Simulation summary

an independent-particle absorption spectrum (r²SCAN, shifted to G0W0's gap) run on triclinic CaGe2O5, gap: G0W0, wavelength: 589, thickness: 500 finished: calculated absorption onset offset E_onset − Eg = 0.44 eV, n at 589 nm = 1.80, birefringence value (Δn) at λ = 589 nm = 0.042
an independent-particle absorption spectrum (r²SCAN, shifted to HSE06's gap) run on hexagonal ZnRbP (P6_3/mmc, No. 194), gap: HSE06, wavelength: 589, thickness: 500 finished: calculated absorption onset offset E_onset − Eg = 0.04 eV, n at 589 nm = 3.06, birefringence value (Δn) at λ = 589 nm = 1.094